{"formula": "MgZr4Ag", "sg": "P4/mmm", "xc": "DFT-LDA", "atomic volume [Å3/atom]": 20.6}
{"formula": "Nb4C2SeSTe2", "sg": "Cm", "case": "(100) plane strained biaxially by +1%", "xc": "r2SCAN+D3(BJ)", "atomic volume [Å3/atom]": 18.2}
{"formula": "Sr6PbO8", "sg": "Fm-3m", "xc": "r2SCAN meta-GGA", "atomic volume [Å3/atom]": 17.7}
{"formula": "Na2CdSnO4", "sg": "I-4", "xc": "r2SCAN meta-GGA", "atomic volume [Å3/atom]": 15.9}